DFT results

monoclinic Sr2Ca3Ir2 (C2/m, monoclinic); HSE06 hybrid DFT; theoretical band gap: 0.00 eV